First-principles data

α-cristobalite SiO2(101) with 4.9 single silanols per nm², C atom (in C9H17N2O3Zr; bonded to 2 H, N and O) of the adsorbed product of the step O-Zr(C5H5)(NMe2)2* + O3 → O-Zr(C5H5)(NMe2)(NMeCH2-OOOH)* (earlier: ZrCp(NMe2)3 binds at O-H and loses NMe2 as HNMe2), coverage 0.61 per nm²
functional: r2SCAN on r2SCAN+rVV10 geometries
remark: the product may have lower forms
ground-state partial charge on C from Bader analysis: 0.93 e
Bader charge on core-ionised C, counting the hole's positive charge: -0.26 e

hydroxylated anatase TiO2(001) surface (4.7 terminal OH/nm²), C atom (in C7H20NSi, which has no bond to the surface; bonded to 3 H and C; 2.3 Å above the adsorbate-free surface's top heavy atom) of reacted SiMe3(NEt2) (turned into C7H20NSi (with H from the slab, with no bond to the surface)), coverage 0.78 per nm²
functional: r2SCAN on r2SCAN+rVV10 geometries
remark: the real surface's full reconstruction is left out; other products may be lower
ground-state partial charge on C from Bader analysis: -0.04 e
Bader charge on core-ionised C, counting the hole's positive charge: -1.14 e
change in adsorbate Bader electron population from the ground state to the core-hole state (overestimates electron transfer): 0.07

hydroxylated m-HfO2(-111) with terminal and bridging OH coverages of 2.3 and 2.3 nm⁻², C atom (in C3NiO3; bonded to O and Ni, and to Hf of the surface) of the adsorbed product of the step Ni(CO)4 → Ni(CO)3* + CO, coverage 0.76 per nm²
functional: r2SCAN on r2SCAN+rVV10 geometries
remark: the product may have lower forms
ground-state partial charge on C from Bader analysis: 0.87 e

(2×1)-reconstructed Ge(100) surface with one Ge–OH and one Ge–H per dimer, all Ge–OH on the same side of the row, C atom (in CHO; bonded to H and O, and to O of the surface) of reacted CO (turned into CHO2 (with OH from the slab, on Ge)), coverage 0.78 per nm²
functional: r2SCAN on r2SCAN+rVV10 geometries
remark: other products may be lower
ground-state partial charge on C from Bader analysis: 1.62 e

hydroxylated monoclinic ZrO2(-111), with 4.5 bridging OH per nm², C atom (bonded to H, C and N; 2.9 Å above the adsorbate-free surface's top heavy atom) of intact adsorbed imidazole, coverage 0.75 per nm²
functional: r2SCAN on r2SCAN+rVV10 geometries
ground-state partial charge on C from Bader analysis: 0.19 e
Bader charge on core-ionised C, counting the hole's positive charge: -0.76 e
change in adsorbate Bader electron population from the ground state to the core-hole state (overestimates electron transfer): 0.11